With RPBE//r2SCAN+rVV10, we obtain for the reaction Pb* + 2 F* + 2 CH4(g) → Pb vacancy + Pb(CH3)2(g) + 2 HF(g) at a top Pb atom (originally bonded to 7 F) on (111) crystal plane of beta-phase PbF2, as a surface (surface unit cell of 1.35 nm²) (remark: r2SCAN+rVV10 missed its lab check on which materials etch; may include a rearrangement of the surface; the vacancy's form may be peculiar to r2SCAN+rVV10) an overall reaction energy, normalized per atom removed of 6.02 eV.
With rev-vdW-DF2//r2SCAN+rVV10, we obtain for the reaction Y* + 3 F* + 3 SiH4(g) → Y vacancy + YH3(g) + 3 SiH3F(g) at a top Y atom (originally bonded to 3 O and 3 F) on F-terminated bixbyite Y2O3(111) (3.1 F nm⁻²) (surface unit cell of 1.94 nm²) (remark: r2SCAN+rVV10 missed its lab check on which materials etch) an overall reaction energy, normalized per atom removed of 11.96 eV.
With RPBE//r2SCAN+rVV10, we obtain for the reaction Cu* + Cl* + 2 NH3(g) → Cu vacancy + CuCl(NH3)2(g) at a top Cu atom (originally bonded to 3 Cl) on CuCl(110) (1.60 nm² cell) (remark: not checked against measurements; the whole slab distorted, so it may not be the real surface) an overall reaction energy, normalized per atom removed of -0.02 eV.
Calculations on the etch reaction ZrO2(s) + 4 Htfac(g) → Zr(tfac)4(g) + 2 H2O(g) (tfac = trifluoroacetylacetonate) of bulk solid phase of ZrO2 [P21/c] with ωB97M-V//r2SCAN+rVV10 (remark: only r2SCAN+rVV10 has a lab check's verdict) yield an overall reaction energy, normalized per atom removed of -0.58 eV.
Calculations on the reaction Hf* + 4 F* + 2 H2(g) → HfH2F2(g) + 2 HF(g) at the added Hf atom (originally bonded to 6 F) on HfF4(100) with one added HfF4 unit (surface unit cell of 1.52 nm²) with HSE06-D3(BJ)//r2SCAN+rVV10 (remark: r2SCAN+rVV10 missed its lab check on which materials etch) yield an overall reaction energy, normalized per atom removed of 5.79 eV.
Calculations on the etch reaction 1/2 La2O3(s) + 3 Hacnac(g) → La(acnac)3(g) + 1.5 H2O(g) (acnac = 4-iminopent-2-en-2-olate) of bulk solid phase of La2O3 [P-3m1] with ωB97M-V//r2SCAN+rVV10 (remark: only r2SCAN+rVV10 has a lab check's verdict) yield an overall reaction energy, normalized per atom removed of 0.75 eV.
Calculations on the etch reaction ScF3(s) + 2 C2H6(g) → ScF(C2H5)2(g) + 2 HF(g) of bulk solid phase of ScF3 [Pm-3m] with rev-vdW-DF2//r2SCAN+rVV10 (remark: only r2SCAN+rVV10 has a lab check's verdict) yield an overall reaction energy, normalized per atom removed of 8.44 eV.
Calculations on the reaction Ba* + 2 F* + HNMe2(g) → Ba vacancy + BaF(NMe2)(g) + HF(g) at a top Ba atom (originally bonded to 7 F) on BaF2(111) (1.48 nm² cell) with r2SCAN+rVV10 (remark: this method missed its lab check on which materials etch) yield an overall reaction energy, normalized per atom removed of 7.69 eV.
Calculations on the etch reaction LiF(s) + Hacnac(g) → Li(acnac)(g) + HF(g) (acnac = 4-iminopent-2-en-2-olate) of bulk solid phase of LiF [Fm-3m] with HSE06-D3(BJ)//r2SCAN+rVV10 (remark: only r2SCAN+rVV10 has a lab check's verdict) yield an overall reaction energy, normalized per atom removed of 2.77 eV.
With rev-vdW-DF2//r2SCAN+rVV10, we obtain for the reaction Cu* + Br* + 2 PMe3(g) → Cu vacancy + CuBr(PMe3)2(g) at a top Cu atom (originally bonded to 3 Br) on CuBr(110) (surface unit cell of 1.78 nm²) (remark: not checked against measurements; the whole slab distorted, so it may not be the real surface) an overall reaction energy, normalized per atom removed of -0.65 eV.
With r2SCAN+rVV10, we obtain for the etch reaction MgCl2(s) + 2 H2O(g) → Mg(OH)2(g) + 2 HCl(g) of bulk solid phase of MgCl2 [R-3m] an overall reaction energy, normalized per atom removed of 4.48 eV.
With HSE06-D3(BJ)//r2SCAN+rVV10, we obtain for the reaction Ti* + 4 F* + NH3(g) → Ti vacancy + TiF4(NH3)(g) at a top Ti atom (originally bonded to 4 O and 2 F) on fluorinated anatase TiO2(101), with 10.3 F per nm² (surface unit cell of 1.16 nm²) (remark: not checked against measurements) an overall reaction energy, normalized per atom removed of 2.80 eV.
With HSE06-D3(BJ)//r2SCAN+rVV10, we obtain for the etch reaction MgF2(s) + 2 NMe3(g) → MgF2(NMe3)2(g) of bulk MgF2 [P42/mnm] (remark: only r2SCAN+rVV10 has a lab check's verdict) an overall reaction energy, normalized per atom removed of 1.78 eV.
With r2SCAN+rVV10, we obtain for the etch reaction AlF3(s) + 2 H2O(g) → AlF(OH)2(g) + 2 HF(g) of bulk solid phase of AlF3 [R-3c] an overall reaction energy, normalized per atom removed of 4.37 eV.
With HSE06-D3(BJ)//r2SCAN+rVV10, we obtain for the etch reaction FeF3(s) + 3 Hacac(g) → Fe(acac)3(g) + 3 HF(g) of bulk solid phase of FeF3 [R-3c] (remark: only r2SCAN+rVV10 has a lab check's verdict; another spin state is close in energy) an overall reaction energy, normalized per atom removed of 1.45 eV.
With rev-vdW-DF2//r2SCAN+rVV10, we obtain for the reaction Sn* + 4 F* + 2 H2O(g) → Sn vacancy + SnF2(OH)2(g) + 2 HF(g) at a top Sn atom (originally bonded to 6 F) on SnF4(001) (surface unit cell of 1.65 nm²) (remark: r2SCAN+rVV10 missed its lab check on which materials etch) an overall reaction energy, normalized per atom removed of 3.69 eV.
Calculations on the reaction Zr* + 4 F* + 4 Zn(C2H5)2(g) → Zr vacancy + Zr(C2H5)4(g) + 4 ZnF(C2H5)(g) at a top Zr atom (originally bonded to 6 F) on amorphous ZrF4 (surface unit cell of 1.39 nm²) with HSE06-D3(BJ)//r2SCAN+rVV10 (remark: r2SCAN+rVV10 missed its lab check on which materials etch; one site of one small amorphous model) yield an overall reaction energy, normalized per atom removed of 7.71 eV.
With HSE06-D3(BJ)//r2SCAN+rVV10, we obtain for the reaction Al* + 3 HCl(g) + PEt3(g) → Al vacancy holding 3 H + AlCl3(PEt3)(g) at a top Al atom (originally bonded to 3 O) on bare α-Al2O3(0001) (1.37 nm² cell) (remark: not checked against measurements) an overall reaction energy, normalized per atom removed of -3.06 eV.
With r2SCAN+rVV10, we obtain for the reaction Sr* + 2 F* + 2 Zn(C2H5)2(g) → Sr vacancy + Sr(C2H5)2(g) + 2 ZnF(C2H5)(g) at a top Sr atom (originally bonded to 7 F) on SrF2(111) (surface unit cell of 1.29 nm²) (remark: this method missed its lab check on which materials etch) an overall reaction energy, normalized per atom removed of 9.95 eV.
Calculations on the etch reaction GaF3(s) + H2(g) → GaHF2(g) + HF(g) of bulk solid phase of GaF3 [R-3c] with rev-vdW-DF2//r2SCAN+rVV10 (remark: only r2SCAN+rVV10 has a lab check's verdict) yield an overall reaction energy, normalized per atom removed of 2.47 eV.
With RPBE//r2SCAN+rVV10, we obtain for the reaction Fe* + 2 HCl(g) + NH3(g) → FeCl2(NH3)(g) + H2(g) at the added Fe atom (originally bonded to 4 Fe) on Fe(110) (one adatom) (surface unit cell of 1.44 nm²) (remark: not checked against measurements) an overall reaction energy, normalized per atom removed of -1.15 eV.
With r2SCAN+rVV10, we obtain for the etch reaction ZnCl2(s) + PEt3(g) → ZnCl2(PEt3)(g) of bulk solid phase of ZnCl2 [Pna21] an overall reaction energy, normalized per atom removed of 0.31 eV.
With HSE06-D3(BJ)//r2SCAN+rVV10, we obtain for the etch reaction LaCl3(s) + 2 HNMe2(g) → LaCl(NMe2)2(g) + 2 HCl(g) of bulk solid phase of LaCl3 [P63/m] (remark: only r2SCAN+rVV10 has a lab check's verdict) an overall reaction energy, normalized per atom removed of 6.38 eV.
With RPBE//r2SCAN+rVV10, we obtain for the reaction Mn* + 2 Cl* + en(g) → Mn vacancy + MnCl2(en)(g) (en = ethylenediamine) at a top Mn atom (originally bonded to 5 Cl) on MnCl2(10-14) (surface unit cell of 1.58 nm²) (remark: not checked against measurements) an overall reaction energy, normalized per atom removed of -0.25 eV.
Calculations on the reaction In* + 3 F* + 3 H2O(g) → In vacancy + In(OH)3(g) + 3 HF(g) at a top In atom (originally bonded to 6 F) on InF3(01-12) (1.17 nm² cell) with ωB97M-V//r2SCAN+rVV10 (remark: r2SCAN+rVV10 missed its lab check on which materials etch) yield an overall reaction energy, normalized per atom removed of 5.74 eV.
Calculations on the reaction Co* + 2 Cl* + N2H4(g) → Co vacancy + CoCl2(N2H4)(g) at a top Co atom (originally bonded to 5 Cl) on CoCl2(10-14) (surface unit cell of 1.49 nm²) with rev-vdW-DF2//r2SCAN+rVV10 (remark: not checked against measurements) yield an overall reaction energy, normalized per atom removed of 0.92 eV.
With HSE06-D3(BJ)//r2SCAN+rVV10, we obtain for the reaction Pd* + 2 Cl* + 2 H(Me2amd)(g) → Pd vacancy + Pd(Me2amd)2(g) + 2 HCl(g) (Me2amd = N,N'-dimethylacetamidinate) at a top Pd atom (originally bonded to 4 Cl) on α-PdCl2(110) slab (surface unit cell of 1.55 nm²) (remark: r2SCAN+rVV10 missed its lab check on which materials etch) an overall reaction energy, normalized per atom removed of 4.81 eV.
With RPBE//r2SCAN+rVV10, we obtain for the reaction Hf* + 4 F* + 4 CH3SH(g) → Hf vacancy + Hf(SCH3)4(g) + 4 HF(g) at a top Hf atom (originally bonded to 6 F) on HfF4(100) (1.52 nm² cell) (remark: r2SCAN+rVV10 missed its lab check on which materials etch) an overall reaction energy, normalized per atom removed of 4.78 eV.
Calculations on the reaction Ni* + 2 Cl* + 2 Hacnac(g) → Ni vacancy + Ni(acnac)2(g) + 2 HCl(g) (acnac = 4-iminopent-2-en-2-olate) at a top Ni atom (originally bonded to 5 Cl) on NiCl2(10-14) (surface unit cell of 1.44 nm²) with r2SCAN+rVV10 (remark: this method missed its lab check on which materials etch) yield an overall reaction energy, normalized per atom removed of 2.38 eV.
Calculations on the etch reaction LaF3(s) + 2 H2O(g) → LaF(OH)2(g) + 2 HF(g) of bulk solid phase of LaF3 [P-3c1] with ωB97M-V//r2SCAN+rVV10 (remark: only r2SCAN+rVV10 has a lab check's verdict) yield an overall reaction energy, normalized per atom removed of 6.10 eV.
Calculations on the reaction Ag* + Cl* + pyridine(g) → Ag vacancy + AgCl(py)(g) (py = pyridine) at a top Ag atom (originally bonded to 4 Cl) on AgCl(100) (surface unit cell of 1.81 nm²) with RPBE//r2SCAN+rVV10 (remark: not checked against measurements; the whole slab distorted, so it may not be the real surface) yield an overall reaction energy, normalized per atom removed of -0.15 eV.
With r2SCAN+rVV10, we obtain for the reaction Cd* + 2 F* + 2 SiCl4(g) → Cd vacancy + CdCl2(g) + 2 SiFCl3(g) at a top Cd atom (originally bonded to 7 F) on CdF2(111) (surface unit cell of 1.50 nm²) (remark: this method missed its lab check on which materials etch) an overall reaction energy, normalized per atom removed of 2.04 eV.